Q: What does r²SCAN-D4/SMD//B3LYP-D4 give for SiH$_2$(SiH$_3$)-H + HF (Si-H cleavage in water, Si cluster model) (adduct-free direct pathway, 1 M etchant, 3 added explicit waters) (remark: this method missed its lab check)?
A: The Gibbs energy of the reactant complex relative to the separated reactants (25 °C) is 27.4 kJ/mol, the Gibbs energy of the transition state relative to the separated reactants (Si-F forms, Si-H breaks and 4 H transfers, 25 °C) is 76.4 kJ/mol and the Gibbs energy of the product complex relative to the separated reactants (25 °C) is -33.5 kJ/mol.

Q: What does detailed balance with unit sticking on r²SCAN+rVV10//rev-vdW-DF2 give for Ni(CH2CHCH2)Cp adsorbed on Al/Ni-terminated NiAl(110) (remark: the same calculation in rev-vdW-DF2 missed its lab check on binding energies)?
A: The log10 of the desorption rate constant in s⁻¹ (200 °C) is 10.1, the log10 of the desorption rate constant in s⁻¹ (300 °C) is 11.2 and the log10 of the desorption rate constant in s⁻¹ (400 °C) is 11.9.

Q: What does r²SCAN-D4//ωB97X-D3(BJ) give for the gas-phase dissociative electron attachment e⁻ + Ir(CO)(PH3) → Ir(CO)⁻ + PH3 (remark: not checked against measurements; includes a large, rough spin-orbit shift)?
A: The thermochemical threshold energy at 0 K is 0.57 eV.

Task: estimate the scalar-relativistic r²SCAN result for an isolated system of one neutral cobalt atom and one neutral cesium atom (lowest state identified, negative values mean the cesium end is negative).
Answer: dipole moment (0.7 Å apart) -2.80 D, dipole moment (0.8 Å apart) 0.59 D, dipole moment (0.9 Å apart) 2.02 D, dipole moment (1 Å apart) 1.40 D, dipole moment (1.1 Å apart) 0.20 D and dipole moment (1.2 Å apart) -0.43 D

Task: estimate the HSE06 result for an O atom (bonded to 3 Al at 1.77 to 1.82 Å; 1.4 Å into the amorphous Al2O3 from the interface) in a stack of a-Al$_2$O$_3$ on a-InGaZnO$_4$ (remark: one small model of the interface).
Answer: intrinsic-atomic-orbital (IAO) charge of O (ground state) -0.91 e

Q: What does RPA+rSE@PBEsol//r²SCAN+rVV10 give for SiMe3(OMe) adsorbed on hydroxylated monoclinic ZrO2(-111), with 4.5 bridging OH per nm² (non-dissociative adsorption, θ = 0.75 nm⁻²) (remark: not checked against measurements; a bond of the surface opens)?
A: The adsorption energy (negative if bound) is -1.00 eV.

Q: What does HSE06 ΔSCF give for an Al atom (bonded to 4 O at 1.85 to 1.92 Å; 2.0 Å from the defect's centre; 4.6 Å into the amorphous Al2O3 from the interface) at an O vacancy (charge 0; 4.5 Å into the amorphous Al2O3 from the interface) in a stack of Al2O3 on cation-terminated In0.5Ga0.5As(001) (remark: atoms' shifts narrowly missed their lab check; one small model of the interface; the alloy is an ordered stand-in; the frozen core made Al's shifts 12% off in test molecules)?
A: The core-level Al 2p binding-energy shift (relative to the mean line inside the amorphous Al2O3 without the defect) is -0.22 eV.

Q: What does HSE06 on r²SCAN geometries give for an H atom (of a hydroxyl; nearest O at 0.968 and 2.53 Å; its O has In at 2.06 Å (which has 4 O), In at 2.30 Å (5 O)) at interstitial H (charge +1; as a hydroxyl; nearest metals In at 2.6 Å, In at 2.6 Å, Zn at 3.7 Å, Zn at 3.7 Å and Zn at 3.8 Å) in amorphous InGaZnO4 of low density (4.75 g/cm³) (remark: such values missed their lab check, which had only other elements; a learned potential made the glass)?
A: The quadrupole coupling C_Q of ²H is 0.299 MHz and the field-gradient asymmetry η is 0.09.

Task: estimate the ωB97M-V/SMD//B3LYP-D4 result for the Si–H bond-breaking reaction of the model silicon cluster SiH(SiH$_3$)$_2$-H with HF$_2$⁻ in water (1 further explicit water, etchant at 1 mol/L, associative path) (remark: this method missed its lab check; with so few waters the separated reactants lie too high, so the etchant seems too reactive).
Answer: Gibbs energy of the reactant complex relative to the separated reactants (25 °C) 33.8 kJ/mol, Gibbs energy of the first transition state relative to the separated reactants (Si-F forms, 25 °C) 66.0 kJ/mol, Gibbs energy of the intermediate relative to the separated reactants (adduct, 25 °C) 60.9 kJ/mol, Gibbs energy of the second transition state relative to the separated reactants (Si-F forms, Si-H breaks and H transfer, 25 °C) 83.5 kJ/mol and Gibbs energy of the product complex relative to the separated reactants (25 °C) -49.2 kJ/mol

Q: What does HSE06 give for Sn on a lattice site neighboring In on a lattice site ($\mathrm{Sn_{Si}}$–$\mathrm{In_{Si}}$) in diamond cubic Si (charge 0, spin 1/2, about C3v symmetry, nucleus: Si with 4 Si at 2.34 to 2.36 Å, 7.87 Å from the atom with the most spin, mean of 3 alike) (remark: the isotropic part lacks core polarization)?
A: The isotropic ²⁹Si hyperfine coupling a is -5.43 MHz and the axial ²⁹Si hyperfine coupling b (A∥ = a + 2b) is -1.88 MHz.

Task: estimate the ωB97M-V//r²SCAN+rVV10 result for the reaction N-H* + Ru(EtCp)2 → N-Ru(EtCp)* + EtCpH (Ru(EtCp)2 = bis(ethylcyclopentadienyl)ruthenium) at a full inhibitor layer of benzotriazole (bound by benzotriazole + NH2* → C6H4N3* + NH3; 3.4 per nm²), less one molecule per cell, on amorphous Si3N4 with 4.3 NH2 and 4.3 NH per nm² (1.16 nm² cell) (remark: not checked against measurements; its edge-sharing tetrahedra may be unusually reactive; one patch of a glass that a learned potential made; the slab has a lower form).
Answer: transition-state energy (relative to the separated reactants) 2.04 eV, activation barrier (from the adsorbed state) 3.38 eV, shift of the transition-state energy by the inhibitor (inhibited less uninhibited surface, each at its best site) 0.05 eV, reaction energy (from the separated reactants to the adsorbed products) 1.00 eV and reaction energy (from the separated reactants to the separated products) 1.85 eV

Q: What does ωB97X-D3(BJ) give for gaseous Ta(NtBu)F3⁻ (doublet, anion of: (tert-butylimido)trifluorotantalum)?
A: The zero-point energy is 3.582 eV.

Q: What does optB88-vdW//rev-vdW-DF2 give for CHCHCC on Mo(321) (remark: the same calculation in rev-vdW-DF2 missed its lab check)?
A: The formation energy (against CH4(g) and H2(g)) is 3.07 eV.

Task: estimate the rev-vdW-DF2 result for the reaction CH3OH* → CH2OH* + H* on Si-terminated Mo5Si3(110).
Answer: C-H distance in the transition state (breaking bond) 1.55 Å, magnitude of the transition state's imaginary frequency (rigid slab) 908 cm-1, net Bader charge on the adsorbate in the transition state -0.33 e and zero-point correction to the forward barrier -0.16 eV

Q: What does r²SCAN+rVV10 give for Ti single atom + V_S(top) in free-standing 1T-TiS$_2$ monolayer (relaxed adsorption configuration, approached from below)?
A: The Bader charge of Ti is 1.46 e, the shortest Ti-S distance is 2.24 Å and the shortest Ti-Ti distance is 3.21 Å.

Q: What does CCSD(T)//ωB97X-D3(BJ) give for the gas-phase ion-pair formation e⁻ + ZnH(iPr) → ZnH⁻ + iPr⁺ + e⁻ (remark: not checked against measurements)?
A: The thermochemical threshold energy at 0 K is 9.42 eV.

Q: What does ωB97M-V/SMD//B3LYP-D4 give for the Si–N bond-breaking reaction of Si(NHSiH$_3$)$_2$(OH)-NHSiH$_3$ (a cluster representing silicon nitride) with HF and H$_3$PO$_4$ in water (3 further explicit waters, etchant at 1 mol/L, its parts already together, a second alternative to the lowest path found, associative path) (remark: this method missed its lab check; ωB97M-V's Si-N barriers are far below those from measured etch rates)?
A: The Gibbs energy barrier at 25 °C (largest rise from the reactants or any minimum reached first) is 47.4 kJ/mol.

Task: estimate the HSE06+rVV10 on r²SCAN+rVV10 geometries result for one W atom on free-standing monolayer h-BN with a 21.8° tilt boundary of pentagons and heptagons, with B-B bonds (remark: the same calculation in r2SCAN+rVV10 missed its lab check).
Answer: binding energy (at its deepest site, against the free atom, positive if bound) 0.90 eV, energy relative to the free atom (at the transition state for passing through) 0.95 eV, energy relative to an adatom on the pristine sheet (at its deepest site) -0.57 eV and energy relative to an adatom on the pristine sheet (at the transition state for passing through) 1.27 eV

Task: estimate the transition-state theory on rev-vdW-DF2//r²SCAN+rVV10 result for the reaction [C6H6N]* + Ru(EtCp)2 → EtCp* + [C6H6N]Ru(EtCp) (Ru(EtCp)2 = bis(ethylcyclopentadienyl)ruthenium) at a full inhibitor layer of aniline (bound by aniline → C6H6N* + ½ H2; 4.5 per nm²) on bare TiN(100) (1.78 nm² cell, gas at 10 Pa) (remark: not checked against measurements; from a constrained structure, not a true saddle; with estimated vibrations).
Answer: log10 of the rate constant of the reaction from the adsorbed state in s⁻¹ (250 °C) -53.2

Q: What does PBEsol give for wurtzite Al$_{0.83}$Sc$_{0.17}$N with 12.5% La on the cation sublattice (zero external stress, random alloy modelled by one Al$_{34}$Sc$_8$La$_6$N$_{48}$ SQS, no domain walls) (remark: not checked against measurements)?
A: The piezoelectric constant e33 is 2.19 C/m², the piezoelectric constant e31 is -0.69 C/m², the piezoelectric constant e15 is -0.50 C/m² and the piezoelectric constant e31,f of a clamped film is -1.83 C/m².

Task: estimate the scalar-relativistic r²SCAN result for an isolated system of one neutral sulfur atom and one neutral chlorine atom (spin-polarized (unrestricted), lowest state found).
Answer: net number of unpaired spins (1.6 Å apart) 1 and net number of unpaired spins (1.8 Å apart) 1

Task: estimate the r²SCAN+rVV10 result for a free-standing (111) film of 4 cation layers cut from brookite (Pbca) TiO2 (indexed on a 9.2 × 5.4 × 5.1 Å cell, bare) (remark: not checked against measurements).
Answer: mean bond length of O bound to 2 cations (at the surface) 1.83 Å, mean Bader charge of O bound to 2 cations (at the surface) -1.06 e, mean bond length of O bound to 3 cations (at the surface) 1.98 Å and mean Bader charge of O bound to 3 cations (at the surface) -1.19 e

Task: estimate the harmonic transition-state theory on optB88-vdW//rev-vdW-DF2 result for the surface reaction BBB* → B2* + B* on the Al-terminated γ-TiAl(110) surface (remark: the same calculation in rev-vdW-DF2 missed its lab check on barriers; the saddle has no imaginary mode on a rigid slab; the surface itself rearranges).
Answer: log10 of the forward rate constant in s⁻¹ (200 °C) 0.2, log10 of the forward rate constant in s⁻¹ (300 °C) 2.4, log10 of the forward rate constant in s⁻¹ (400 °C) 4.0 and log10 of the backward rate constant in s⁻¹ (300 °C, per site at unit coverages) 9.3

Task: estimate the r²SCAN+rVV10 result for the etch step Cl2(g) → 2 Cl (each on 3 Rh) (Cl2 breaking its Cl-Cl bond) on bare Rh(111) (0.99 nm² cell) (remark: not checked against measurements; no saddle was found; r2SCAN+rVV10's magnetism here may be an artefact).
Answer: activation barrier (from the start of the path) 0.00 eV

Task: estimate the r²SCAN result for tetragonal (P42/nmc) Hf0.5Zr0.5O2 with Y on 12.5% of the cation sites and compensating vacancies on 3.12% of the O sites (clamped to the polar phase's (001) plane at 0% biaxial strain, in its own lowest orientation, one quasi-random Hf14Zr14Y4O62 cell) (remark: not checked against measurements; the tetragonal cell is distorted, and is tetragonal only on average).
Answer: shortest edge of the pseudocubic cell 5.090 Å, middle edge of the pseudocubic cell 5.127 Å and longest edge of the pseudocubic cell 5.273 Å

Q: What does transition-state theory on rev-vdW-DF2//r²SCAN+rVV10 give for the reaction phenol → C6H5O* + H* (by C-H scission) on pristine Cu(111) (cell footprint 0.88 nm², gas pressure set to 10 Pa) (remark: this method missed its lab check on sticking probabilities; with estimated vibrations)?
A: The log10 of the rate constant of the reaction from the adsorbed state in s⁻¹ (250 °C) is -0.4.

Task: estimate the HSE06 on r²SCAN+rVV10 geometries result for the 180° domain wall parallel to (10-10) in ZnS (wurtzite, P6_3mc) (zigzag polarity-inversion boundary (IDB*), -2% strain along both axes perpendicular to the polar axis) (remark: not checked against measurements; small changes of the gap are unreliable).
Answer: calculated band gap (of a single domain, on the supercell's k-mesh) 3.36 eV, calculated band gap (with the walls, on the supercell's k-mesh) 3.42 eV, valence band edge relative to a single domain's -0.01 eV and conduction band edge relative to a single domain's 0.05 eV

Task: estimate the transition-state theory on rev-vdW-DF2//r²SCAN+rVV10 result for the reaction Ru(tmm)(CO)3 → C7H5O3Ru* + H* (by C-H scission; Ru(tmm)(CO)3 = tricarbonyl(trimethylenemethane)ruthenium) at a full inhibitor layer of 1,3-dimethylimidazol-2-ylidene (bound by IMe → C5H7N2* + ½ H2; 3.8 per nm²) on bare Ru(0001) (1.57 nm² cell, gas at 10 Pa) (remark: not checked against measurements; from a constrained structure, not a true saddle; the final products' energy is unknown; with estimated vibrations).
Answer: log10 of the net rate per site in s⁻¹, ignoring competing reactions (150 °C) -45.9, log10 of the net rate per site in s⁻¹, ignoring competing reactions (250 °C) -37.3 and log10 of the net rate per site in s⁻¹, ignoring competing reactions (350 °C) -31.5

Q: What does r²SCAN give for a freestanding (0001) thin film (t = 0.8 nm) of MoP in P-6m2 (5 atomic planes, both outermost planes P, [11-20] transport at 300 K) (remark: not checked against measurements)?
A: The ballistic conductance per width (Fermi level shifted by -0.2 eV) is 11.3 G₀/nm, the ballistic conductance per width (Fermi level shifted by -0.1 eV) is 11.1 G₀/nm, the ballistic conductance per width (Fermi level shifted by +0.1 eV) is 5.73 G₀/nm and the ballistic conductance per width (Fermi level shifted by +0.2 eV) is 4.14 G₀/nm.

Task: estimate the optB88-vdW//rev-vdW-DF2 result for the elementary step CCHCHCHC(C)O* + * → CCHCHCC(C)O* + H* on Ir(211) (remark: not checked against measurements).
Answer: reaction energy (each species adsorbed separately) -0.07 eV

Q: What does ωB97M-V//ωB97X-D3(BJ) give for gaseous InMe2(OH2) (name: aquadimethylindium)?
A: The In 5p share of the extra electron's orbital in the fragmented anion is 32 %, the In 5s share of the extra electron's orbital in the fragmented anion is 30 %, the C 2p share of the extra electron's orbital in the fragmented anion is 20 %, the H 1s share of the extra electron's orbital in the fragmented anion is 6 %, the C 2s share of the extra electron's orbital in the fragmented anion is 4 % and the share of the extra electron's orbital in the fragmented anion that lies outside the free atoms' occupied shells is 6 %.

Q: What does r²SCAN+rVV10 give for the band of the rock of CH2 bonded to C and N (mixed with the rock of CH3 bonded to C; rock of CH3 bonded to N; the higher in wavenumber of 2 such; one mode per cell) at the reacting site after the step N-H* + Hf(NEtMe)4 → N-Hf(NEtMe)3* + HNEtMe on AlN(10-10) with all Al on-top sites singly occupied by NH$_2$ and all N on-top sites by H (lateral cell size 0.9 nm²) (remark: noisy force constants; the product may have lower forms)?
A: The harmonic wavenumber is 1159 cm-1.